Relaxed structures from a DFT study of the Si adatom on Si-terminated C49 ZrSi2(130)

They can include metastable forms and reference structures, such as a clean host or a free molecule. Learned potentials proposed many of the starting structures, and made any amorphous part.

A slab (Si79Zr36), relaxed in r2SCAN with the first 54 atoms held:
115
Lattice="10.9992 -9.2654 0 10.9992 9.2654 0 0 0 24" pbc="T T F"
Si 4.583 -1.419 6.5
Si 8.249 -1.419 6.5
Si 11.916 -1.419 6.5
Si 15.582 -1.419 6.5
Si 19.249 -1.419 6.5
Si 11.916 7.846 6.5
Zr 11.916 -7.868 6.702
Zr 4.583 1.397 6.702
Zr 8.249 1.397 6.702
Zr 11.916 1.397 6.702
Zr 15.582 1.397 6.702
Zr 19.249 1.397 6.702
Si 8.249 -4.888 6.783
Si 11.916 -4.888 6.783
Si 15.582 -4.888 6.783
Si 8.249 4.377 6.783
Si 11.916 4.377 6.783
Si 15.582 4.377 6.783
Si 10.083 -6.121 7.7
Si 13.749 -6.121 7.7
Si 6.416 3.145 7.7
Si 10.083 3.145 7.7
Si 13.749 3.145 7.7
Si 17.415 3.145 7.7
Zr 6.416 -3.14 7.781
Zr 10.083 -3.14 7.781
Zr 13.749 -3.14 7.781
Zr 17.415 -3.14 7.781
Zr 10.083 6.125 7.781
Zr 13.749 6.125 7.781
Si 2.75 -0.324 7.983
Si 6.416 -0.324 7.983
Si 10.083 -0.324 7.983
Si 13.749 -0.324 7.983
Si 17.415 -0.324 7.983
Si 21.082 -0.324 7.983
Si 11.916 -8.483 9.458
Si 4.583 0.782 9.458
Si 8.249 0.782 9.458
Si 11.916 0.782 9.458
Si 15.582 0.782 9.458
Si 19.249 0.782 9.458
Zr 8.249 -5.667 9.661
Zr 11.916 -5.667 9.661
Si 4.583 -2.686 9.742
Si 8.249 -2.686 9.742
Si 11.916 -2.686 9.742
Si 15.582 -2.686 9.742
Zr 4.583 3.599 9.661
Zr 8.249 3.599 9.661
Zr 11.916 3.599 9.661
Zr 15.582 3.599 9.661
Si 8.249 6.579 9.742
Si 11.916 6.579 9.742
Si 10.078 -3.912 10.644
Si 6.415 -3.905 10.661
Si 13.749 -3.922 10.703
Si 6.418 5.359 10.653
Si 10.083 5.362 10.657
Si 13.751 5.367 10.659
Zr 6.421 -0.958 10.804
Zr 10.077 -0.963 10.782
Zr 13.754 -0.958 10.795
Zr 17.414 -0.961 10.796
Zr 2.754 -0.943 10.81
Zr 10.079 8.312 10.796
Si 10.069 -7.428 10.931
Si 6.431 1.834 10.935
Si 10.083 1.839 10.94
Si 13.75 1.84 10.943
Si 17.416 1.837 10.951
Si 2.752 1.865 10.95
Si 11.894 -6.371 12.259
Si 8.237 -6.332 12.328
Si 4.615 2.893 12.261
Si 8.269 2.922 12.319
Si 11.918 2.927 12.325
Si 15.585 2.925 12.318
Zr 11.876 -3.458 12.643
Zr 4.584 -3.446 12.649
Zr 8.263 -3.449 12.627
Zr 8.242 5.806 12.635
Zr 11.921 5.827 12.635
Zr 15.599 -3.482 12.666
Si 11.897 -0.515 12.72
Si 19.247 -0.578 12.829
Si 0.916 -0.541 12.839
Si 4.586 -0.543 12.847
Si 15.609 -0.537 12.809
Si 8.262 -0.566 12.853
Zr 10.048 -7.996 13.616
Zr 2.752 1.312 13.609
Zr 6.45 1.271 13.616
Zr 10.097 1.264 13.619
Zr 13.736 1.269 13.625
Zr 17.42 1.267 13.636
Si 13.786 -1.672 13.69
Si 6.453 -5.196 13.807
Si 10.063 -5.238 13.789
Si 6.42 4.029 13.788
Si 13.741 4.043 13.755
Si 10.086 4.067 13.795
Si 10.091 7.651 13.847
Si 10.135 -1.652 13.857
Si 2.749 -1.585 13.868
Si 6.415 -1.611 13.86
Si 17.416 -1.624 13.867
Si 12.276 -5.767 14.534
Si 4.206 3.531 14.521
Si 8.256 -6.28 14.944
Si 13.611 -3.798 14.925
Si 8.255 3.03 14.909
Si 11.915 3.064 14.939
Si 15.594 3.066 14.883
Si 12.15 -1.869 15.368

A slab (Si79Zr36), relaxed in r2SCAN with the first 54 atoms held:
115
Lattice="10.9992 -9.2654 0 10.9992 9.2654 0 0 0 24" pbc="T T F"
Si 4.583 -1.419 6.5
Si 8.249 -1.419 6.5
Si 11.916 -1.419 6.5
Si 15.582 -1.419 6.5
Si 19.249 -1.419 6.5
Si 11.916 7.846 6.5
Zr 11.916 -7.868 6.702
Zr 4.583 1.397 6.702
Zr 8.249 1.397 6.702
Zr 11.916 1.397 6.702
Zr 15.582 1.397 6.702
Zr 19.249 1.397 6.702
Si 8.249 -4.888 6.783
Si 11.916 -4.888 6.783
Si 15.582 -4.888 6.783
Si 8.249 4.377 6.783
Si 11.916 4.377 6.783
Si 15.582 4.377 6.783
Si 10.083 -6.121 7.7
Si 13.749 -6.121 7.7
Si 6.416 3.145 7.7
Si 10.083 3.145 7.7
Si 13.749 3.145 7.7
Si 17.415 3.145 7.7
Zr 6.416 -3.14 7.781
Zr 10.083 -3.14 7.781
Zr 13.749 -3.14 7.781
Zr 17.415 -3.14 7.781
Zr 10.083 6.125 7.781
Zr 13.749 6.125 7.781
Si 2.75 -0.324 7.983
Si 6.416 -0.324 7.983
Si 10.083 -0.324 7.983
Si 13.749 -0.324 7.983
Si 17.415 -0.324 7.983
Si 21.082 -0.324 7.983
Si 11.916 -8.483 9.458
Si 4.583 0.782 9.458
Si 8.249 0.782 9.458
Si 11.916 0.782 9.458
Si 15.582 0.782 9.458
Si 19.249 0.782 9.458
Zr 8.249 -5.667 9.661
Zr 11.916 -5.667 9.661
Si 4.583 -2.686 9.742
Si 8.249 -2.686 9.742
Si 11.916 -2.686 9.742
Si 15.582 -2.686 9.742
Zr 4.583 3.599 9.661
Zr 8.249 3.599 9.661
Zr 11.916 3.599 9.661
Zr 15.582 3.599 9.661
Si 8.249 6.579 9.742
Si 11.916 6.579 9.742
Si 6.418 -3.907 10.654
Si 10.081 -3.91 10.663
Si 13.75 -3.91 10.663
Si 6.415 5.358 10.654
Si 10.085 5.359 10.651
Si 13.747 5.359 10.651
Zr 2.754 -0.957 10.793
Zr 6.419 -0.96 10.791
Zr 10.084 -0.961 10.79
Zr 13.748 -0.961 10.79
Zr 17.412 -0.96 10.791
Zr 10.078 8.309 10.793
Si 6.419 1.829 10.942
Si 10.084 1.83 10.94
Si 13.747 1.83 10.94
Si 17.413 1.829 10.942
Si 10.106 -7.404 10.968
Si 2.726 1.861 10.968
Si 8.205 -6.384 12.279
Si 4.627 2.881 12.28
Si 8.261 2.901 12.314
Si 11.916 2.903 12.315
Si 15.571 2.901 12.314
Si 11.916 -6.306 12.382
Zr 4.575 -3.465 12.622
Zr 8.245 -3.485 12.642
Zr 15.586 -3.485 12.642
Zr 11.916 -3.43 12.608
Zr 8.257 5.8 12.622
Zr 11.916 5.798 12.637
Si 0.917 -0.582 12.806
Si 4.589 -0.596 12.829
Si 8.249 -0.597 12.818
Si 11.916 -0.6 12.848
Si 15.582 -0.597 12.818
Si 19.243 -0.596 12.829
Zr 10.071 -8.028 13.619
Zr 2.762 1.237 13.619
Zr 6.427 1.243 13.622
Zr 10.084 1.243 13.624
Zr 13.748 1.243 13.624
Zr 17.405 1.243 13.622
Si 6.399 -5.218 13.758
Si 6.421 -1.646 13.846
Si 17.411 -1.646 13.846
Si 6.433 4.047 13.757
Si 10.072 4.033 13.77
Si 13.759 4.033 13.77
Si 10.073 -1.651 13.853
Si 13.759 -1.651 13.853
Si 2.744 -1.625 13.854
Si 10.089 7.641 13.854
Si 10.335 -5.133 14.049
Si 13.497 -5.132 14.049
Si 8.331 -6.143 14.763
Si 4.501 3.122 14.763
Si 8.243 3.01 14.914
Si 11.916 3.029 14.893
Si 15.589 3.01 14.914
Si 11.916 -6.672 15.189
Si 11.916 -4.334 15.662

A slab (Si79Zr36), relaxed in r2SCAN with the first 54 atoms held:
115
Lattice="10.9992 -9.2654 0 10.9992 9.2654 0 0 0 24" pbc="T T F"
Si 4.583 -1.419 6.5
Si 8.249 -1.419 6.5
Si 11.916 -1.419 6.5
Si 15.582 -1.419 6.5
Si 19.249 -1.419 6.5
Si 11.916 7.846 6.5
Zr 11.916 -7.868 6.702
Zr 4.583 1.397 6.702
Zr 8.249 1.397 6.702
Zr 11.916 1.397 6.702
Zr 15.582 1.397 6.702
Zr 19.249 1.397 6.702
Si 8.249 -4.888 6.783
Si 11.916 -4.888 6.783
Si 15.582 -4.888 6.783
Si 8.249 4.377 6.783
Si 11.916 4.377 6.783
Si 15.582 4.377 6.783
Si 10.083 -6.121 7.7
Si 13.749 -6.121 7.7
Si 6.416 3.145 7.7
Si 10.083 3.145 7.7
Si 13.749 3.145 7.7
Si 17.415 3.145 7.7
Zr 6.416 -3.14 7.781
Zr 10.083 -3.14 7.781
Zr 13.749 -3.14 7.781
Zr 17.415 -3.14 7.781
Zr 10.083 6.125 7.781
Zr 13.749 6.125 7.781
Si 2.75 -0.324 7.983
Si 6.416 -0.324 7.983
Si 10.083 -0.324 7.983
Si 13.749 -0.324 7.983
Si 17.415 -0.324 7.983
Si 21.082 -0.324 7.983
Si 11.916 -8.483 9.458
Si 4.583 0.782 9.458
Si 8.249 0.782 9.458
Si 11.916 0.782 9.458
Si 15.582 0.782 9.458
Si 19.249 0.782 9.458
Zr 8.249 -5.667 9.661
Zr 11.916 -5.667 9.661
Si 4.583 -2.686 9.742
Si 8.249 -2.686 9.742
Si 11.916 -2.686 9.742
Si 15.582 -2.686 9.742
Zr 4.583 3.599 9.661
Zr 8.249 3.599 9.661
Zr 11.916 3.599 9.661
Zr 15.582 3.599 9.661
Si 8.249 6.579 9.742
Si 11.916 6.579 9.742
Si 10.083 -3.904 10.64
Si 6.413 -3.906 10.655
Si 13.752 -3.916 10.67
Si 6.409 5.36 10.661
Si 10.086 5.36 10.65
Si 13.753 5.362 10.662
Zr 6.419 -0.954 10.786
Zr 10.083 -0.954 10.786
Zr 13.75 -0.961 10.797
Zr 17.409 -0.964 10.788
Zr 2.754 -0.95 10.8
Zr 10.083 8.305 10.789
Si 10.097 -7.427 10.916
Si 6.42 1.832 10.94
Si 10.085 1.832 10.937
Si 13.758 1.832 10.946
Si 17.431 1.836 10.948
Si 2.735 1.857 10.95
Si 8.217 -6.328 12.337
Si 4.613 2.888 12.266
Si 8.259 2.912 12.316
Si 11.917 2.903 12.314
Si 15.578 2.904 12.297
Si 11.917 -6.336 12.387
Zr 8.244 -3.439 12.588
Zr 11.896 -3.418 12.606
Zr 8.252 5.8 12.617
Zr 11.919 5.804 12.637
Zr 4.591 -3.473 12.656
Zr 15.559 -3.509 12.679
Si 0.922 -0.57 12.838
Si 4.586 -0.574 12.808
Si 8.248 -0.577 12.826
Si 15.587 -0.594 12.838
Si 19.239 -0.6 12.812
Si 11.912 -0.591 12.857
Zr 10.034 -8.033 13.606
Zr 2.786 1.253 13.599
Zr 6.42 1.265 13.623
Zr 10.085 1.253 13.632
Zr 13.758 1.253 13.628
Zr 17.458 1.269 13.645
Si 10.139 -5.218 13.718
Si 6.456 4.047 13.747
Si 13.743 4.045 13.747
Si 6.41 -1.621 13.843
Si 10.08 4.037 13.767
Si 10.085 7.634 13.838
Si 6.601 -5.189 13.871
Si 2.758 -1.615 13.861
Si 10.076 -1.645 13.867
Si 13.747 -1.639 13.866
Si 17.419 -1.638 13.863
Si 13.431 -5.207 14.033
Si 4.481 3.158 14.714
Si 15.64 3.108 14.806
Si 8.252 3.019 14.926
Si 11.924 3.03 14.901
Si 8.312 -6.39 15.144
Si 11.72 -4.244 15.428
Si 10.543 -6.303 15.805

A slab (Si79Zr36), relaxed in r2SCAN with the first 54 atoms held:
115
Lattice="10.9992 -9.2654 0 10.9992 9.2654 0 0 0 24" pbc="T T F"
Si 4.583 -1.419 6.5
Si 8.249 -1.419 6.5
Si 11.916 -1.419 6.5
Si 15.582 -1.419 6.5
Si 19.249 -1.419 6.5
Si 11.916 7.846 6.5
Zr 11.916 -7.868 6.702
Zr 4.583 1.397 6.702
Zr 8.249 1.397 6.702
Zr 11.916 1.397 6.702
Zr 15.582 1.397 6.702
Zr 19.249 1.397 6.702
Si 8.249 -4.888 6.783
Si 11.916 -4.888 6.783
Si 15.582 -4.888 6.783
Si 8.249 4.377 6.783
Si 11.916 4.377 6.783
Si 15.582 4.377 6.783
Si 10.083 -6.121 7.7
Si 13.749 -6.121 7.7
Si 6.416 3.145 7.7
Si 10.083 3.145 7.7
Si 13.749 3.145 7.7
Si 17.415 3.145 7.7
Zr 6.416 -3.14 7.781
Zr 10.083 -3.14 7.781
Zr 13.749 -3.14 7.781
Zr 17.415 -3.14 7.781
Zr 10.083 6.125 7.781
Zr 13.749 6.125 7.781
Si 2.75 -0.324 7.983
Si 6.416 -0.324 7.983
Si 10.083 -0.324 7.983
Si 13.749 -0.324 7.983
Si 17.415 -0.324 7.983
Si 21.082 -0.324 7.983
Si 11.916 -8.483 9.458
Si 4.583 0.782 9.458
Si 8.249 0.782 9.458
Si 11.916 0.782 9.458
Si 15.582 0.782 9.458
Si 19.249 0.782 9.458
Zr 8.249 -5.667 9.661
Zr 11.916 -5.667 9.661
Si 4.583 -2.686 9.742
Si 8.249 -2.686 9.742
Si 11.916 -2.686 9.742
Si 15.582 -2.686 9.742
Zr 4.583 3.599 9.661
Zr 8.249 3.599 9.661
Zr 11.916 3.599 9.661
Zr 15.582 3.599 9.661
Si 8.249 6.579 9.742
Si 11.916 6.579 9.742
Si 10.081 -3.909 10.649
Si 13.754 -3.905 10.649
Si 10.078 5.36 10.643
Si 13.752 5.362 10.644
Si 6.413 -3.909 10.662
Si 6.418 5.364 10.657
Zr 6.4 -0.954 10.803
Zr 10.079 -0.954 10.79
Zr 13.751 -0.957 10.788
Zr 17.429 -0.952 10.805
Zr 2.769 -0.941 10.765
Zr 10.066 8.321 10.773
Si 10.083 -7.417 10.93
Si 2.744 1.847 10.944
Si 6.407 1.833 10.945
Si 10.082 1.834 10.941
Si 13.754 1.834 10.94
Si 17.424 1.84 10.929
Si 11.902 -6.295 12.331
Si 4.59 2.929 12.322
Si 8.247 2.905 12.315
Si 11.913 2.906 12.317
Si 15.598 2.947 12.319
Si 8.245 -6.353 12.431
Zr 4.564 -3.472 12.636
Zr 15.591 -3.463 12.632
Zr 8.244 -3.448 12.612
Zr 11.921 -3.441 12.583
Si 0.923 -0.541 12.631
Zr 8.261 5.798 12.645
Zr 11.914 5.78 12.586
Si 8.236 -0.582 12.839
Si 11.92 -0.579 12.826
Si 15.584 -0.58 12.809
Si 4.551 -0.564 12.857
Si 19.275 -0.546 12.879
Zr 10.083 1.249 13.623
Zr 17.368 1.247 13.593
Zr 6.398 1.261 13.636
Zr 13.761 1.262 13.622
Zr 10.219 -8.026 13.684
Si 10.008 -5.224 13.721
Zr 2.655 1.259 13.71
Si 6.527 -5.217 13.784
Si 13.704 -5.202 13.769
Si 2.692 -1.685 13.803
Si 10.08 -1.64 13.834
Si 13.761 -1.625 13.846
Si 10.095 4.034 13.778
Si 13.756 4.037 13.78
Si 6.409 4.054 13.772
Si 10.134 7.578 13.793
Si 6.399 -1.625 13.876
Si 17.42 -1.611 13.871
Si 8.244 3.032 14.896
Si 11.928 3.015 14.915
Si 4.539 3.069 14.89
Si 15.675 3.063 14.854
Si 11.801 -6.016 15.026
Si 11.909 8.457 15.236
Si 11.891 -7.964 16.17

A slab (Si79Zr36), relaxed in r2SCAN with the first 54 atoms held:
115
Lattice="10.9992 -9.2654 0 10.9992 9.2654 0 0 0 24" pbc="T T F"
Si 4.583 -1.419 6.5
Si 8.249 -1.419 6.5
Si 11.916 -1.419 6.5
Si 15.582 -1.419 6.5
Si 19.249 -1.419 6.5
Si 11.916 7.846 6.5
Zr 11.916 -7.868 6.702
Zr 4.583 1.397 6.702
Zr 8.249 1.397 6.702
Zr 11.916 1.397 6.702
Zr 15.582 1.397 6.702
Zr 19.249 1.397 6.702
Si 8.249 -4.888 6.783
Si 11.916 -4.888 6.783
Si 15.582 -4.888 6.783
Si 8.249 4.377 6.783
Si 11.916 4.377 6.783
Si 15.582 4.377 6.783
Si 10.083 -6.121 7.7
Si 13.749 -6.121 7.7
Si 6.416 3.145 7.7
Si 10.083 3.145 7.7
Si 13.749 3.145 7.7
Si 17.415 3.145 7.7
Zr 6.416 -3.14 7.781
Zr 10.083 -3.14 7.781
Zr 13.749 -3.14 7.781
Zr 17.415 -3.14 7.781
Zr 10.083 6.125 7.781
Zr 13.749 6.125 7.781
Si 2.75 -0.324 7.983
Si 6.416 -0.324 7.983
Si 10.083 -0.324 7.983
Si 13.749 -0.324 7.983
Si 17.415 -0.324 7.983
Si 21.082 -0.324 7.983
Si 11.916 -8.483 9.458
Si 4.583 0.782 9.458
Si 8.249 0.782 9.458
Si 11.916 0.782 9.458
Si 15.582 0.782 9.458
Si 19.249 0.782 9.458
Zr 8.249 -5.667 9.661
Zr 11.916 -5.667 9.661
Si 4.583 -2.686 9.742
Si 8.249 -2.686 9.742
Si 11.916 -2.686 9.742
Si 15.582 -2.686 9.742
Zr 4.583 3.599 9.661
Zr 8.249 3.599 9.661
Zr 11.916 3.599 9.661
Zr 15.582 3.599 9.661
Si 8.249 6.579 9.742
Si 11.916 6.579 9.742
Si 6.415 -3.91 10.663
Si 10.084 -3.91 10.663
Si 13.747 -3.907 10.654
Si 6.419 5.36 10.651
Si 10.08 5.36 10.651
Si 13.751 5.358 10.654
Zr 2.753 -0.96 10.791
Zr 6.418 -0.962 10.79
Zr 10.081 -0.962 10.791
Zr 13.746 -0.96 10.791
Zr 17.411 -0.956 10.793
Zr 10.087 8.309 10.794
Si 2.752 1.829 10.942
Si 6.418 1.83 10.94
Si 10.081 1.83 10.94
Si 13.747 1.829 10.942
Si 10.059 -7.404 10.968
Si 17.439 1.861 10.968
Si 11.96 -6.384 12.279
Si 4.594 2.901 12.315
Si 8.249 2.903 12.315
Si 11.904 2.901 12.314
Si 15.538 2.881 12.279
Si 8.249 -6.306 12.381
Zr 4.579 -3.485 12.642
Zr 11.92 -3.486 12.642
Zr 15.59 -3.465 12.623
Zr 8.25 -3.429 12.608
Zr 8.249 5.798 12.636
Zr 11.908 5.801 12.623
Si 0.922 -0.596 12.829
Si 4.583 -0.597 12.818
Si 8.249 -0.6 12.848
Si 11.916 -0.597 12.819
Si 15.576 -0.596 12.829
Si 19.248 -0.583 12.807
Zr 10.094 -8.028 13.619
Zr 2.76 1.243 13.622
Zr 6.418 1.242 13.624
Zr 10.081 1.242 13.624
Zr 13.738 1.243 13.623
Zr 17.404 1.237 13.618
Si 13.765 -5.218 13.758
Si 2.755 -1.645 13.846
Si 13.745 -1.646 13.846
Si 6.406 4.033 13.77
Si 10.093 4.033 13.77
Si 13.733 4.047 13.758
Si 6.406 -1.651 13.854
Si 10.093 -1.651 13.854
Si 17.421 -1.625 13.855
Si 10.076 7.64 13.854
Si 6.669 -5.132 14.048
Si 9.83 -5.132 14.048
Si 11.833 -6.143 14.762
Si 15.665 3.122 14.762
Si 4.577 3.009 14.914
Si 8.25 3.029 14.893
Si 11.922 3.01 14.915
Si 8.249 -6.671 15.189
Si 8.25 -4.333 15.662

A slab (Si79Zr36), relaxed in r2SCAN with the first 54 atoms held:
115
Lattice="10.9992 -9.2654 0 10.9992 9.2654 0 0 0 24" pbc="T T F"
Si 4.583 -1.419 6.5
Si 8.249 -1.419 6.5
Si 11.916 -1.419 6.5
Si 15.582 -1.419 6.5
Si 19.249 -1.419 6.5
Si 11.916 7.846 6.5
Zr 11.916 -7.868 6.702
Zr 4.583 1.397 6.702
Zr 8.249 1.397 6.702
Zr 11.916 1.397 6.702
Zr 15.582 1.397 6.702
Zr 19.249 1.397 6.702
Si 8.249 -4.888 6.783
Si 11.916 -4.888 6.783
Si 15.582 -4.888 6.783
Si 8.249 4.377 6.783
Si 11.916 4.377 6.783
Si 15.582 4.377 6.783
Si 10.083 -6.121 7.7
Si 13.749 -6.121 7.7
Si 6.416 3.145 7.7
Si 10.083 3.145 7.7
Si 13.749 3.145 7.7
Si 17.415 3.145 7.7
Zr 6.416 -3.14 7.781
Zr 10.083 -3.14 7.781
Zr 13.749 -3.14 7.781
Zr 17.415 -3.14 7.781
Zr 10.083 6.125 7.781
Zr 13.749 6.125 7.781
Si 2.75 -0.324 7.983
Si 6.416 -0.324 7.983
Si 10.083 -0.324 7.983
Si 13.749 -0.324 7.983
Si 17.415 -0.324 7.983
Si 21.082 -0.324 7.983
Si 11.916 -8.483 9.458
Si 4.583 0.782 9.458
Si 8.249 0.782 9.458
Si 11.916 0.782 9.458
Si 15.582 0.782 9.458
Si 19.249 0.782 9.458
Zr 8.249 -5.667 9.661
Zr 11.916 -5.667 9.661
Si 4.583 -2.686 9.742
Si 8.249 -2.686 9.742
Si 11.916 -2.686 9.742
Si 15.582 -2.686 9.742
Zr 4.583 3.599 9.661
Zr 8.249 3.599 9.661
Zr 11.916 3.599 9.661
Zr 15.582 3.599 9.661
Si 8.249 6.579 9.742
Si 11.916 6.579 9.742
Si 10.083 -3.905 10.637
Si 10.082 5.358 10.648
Si 6.411 -3.913 10.672
Si 13.754 -3.913 10.672
Si 6.411 5.359 10.657
Si 13.754 5.359 10.657
Zr 2.751 -0.957 10.786
Zr 6.419 -0.957 10.784
Zr 10.082 -0.954 10.785
Zr 13.746 -0.957 10.784
Zr 17.414 -0.957 10.785
Zr 10.083 8.299 10.778
Si 10.083 -7.433 10.932
Si 6.417 1.831 10.943
Si 10.082 1.833 10.938
Si 13.748 1.831 10.943
Si 2.722 1.859 10.964
Si 17.443 1.86 10.964
Si 4.616 2.89 12.25
Si 8.256 2.91 12.318
Si 11.908 2.91 12.317
Si 15.549 2.89 12.25
Si 8.235 -6.289 12.401
Si 11.93 -6.289 12.401
Zr 8.248 -3.42 12.57
Zr 11.917 -3.419 12.57
Zr 8.247 5.812 12.618
Zr 11.918 5.812 12.618
Zr 4.58 -3.487 12.656
Zr 15.585 -3.487 12.656
Si 0.92 -0.571 12.803
Si 4.589 -0.59 12.819
Si 8.241 -0.572 12.832
Si 11.924 -0.572 12.832
Si 15.576 -0.59 12.818
Si 19.245 -0.571 12.802
Zr 2.764 1.235 13.639
Zr 17.401 1.235 13.639
Zr 6.418 1.266 13.632
Zr 10.082 1.26 13.628
Zr 13.747 1.266 13.632
Zr 10.082 -7.996 13.658
Si 10.085 -5.149 13.748
Si 6.447 4.052 13.747
Si 13.719 4.052 13.746
Si 2.746 -1.631 13.832
Si 6.41 -1.646 13.842
Si 10.083 -1.633 13.821
Si 13.756 -1.645 13.842
Si 17.419 -1.631 13.832
Si 10.082 4.047 13.777
Si 10.082 7.66 13.832
Si 6.916 -5.178 14.189
Si 13.249 -5.176 14.189
Si 4.44 3.23 14.647
Si 15.725 3.23 14.648
Si 8.249 3.029 14.927
Si 11.916 3.03 14.925
Si 12.059 -6.971 15.384
Si 19.103 2.292 15.387
Si 10.081 -5.884 15.942
